crystal & symmetry & system & theory & remark & result \\
\hline
lithium iron oxide (LiFeO$_{2}$) & P4$_{1}$2$_{1}$2, No. 92 & (100)-oriented surface & r2SCAN+U & - & specific surface energy 1.1 J m⁻² \\
D019 MoRh$_{3}$ & - & (0001)-oriented surface & r²SCAN & on (0001), O next to Mo, H to Mo and Rh & dissociation barrier of adsorbed H$_{2}$O (r2SCAN) 0.56 eV; r2SCAN transition-state energy for H$_{2}$O dissociation -0.203 eV \\